DFT results

crystal	system	theory	remark	infrared intensity (per cell, summed over both in-plane directions) [km/mol]
Si(100)-(2×1), with one H on each dimer atom	band of the rock of CH3 bonded to C (mixed with the C-C stretch of CH2 bonded to C and Si; C-C stretch of CH3 bonded to C; the higher in wavenumber of 2 such; one mode per cell) at the reacting site after the step Si-H* + Si(nPr)(OMe)3 → Si-Si(nPr)(OMe)2* + MeOH, 1.2 nm² cell	PBEsol	not checked against measurements; the product may have lower forms; rough, from few k-points	1.5
α-cristobalite SiO2(101) with 4.9 single silanols per nm²	band of the O-H stretch of OH bonded to Hf (the 3rd highest in wavenumber of 3 such; one mode per cell) at the reacting site before the step Hf-O-H* + SiH3(NiPr2) → Hf-O-SiH3* + HNiPr2 (earlier: HfCl4 binds at O-H and loses Cl as HCl, then H2O replaces the grafted group's Cl with OH, releasing HCl (three times)), 1.6 nm² cell	PBEsol	not checked against measurements; rough, from few k-points	53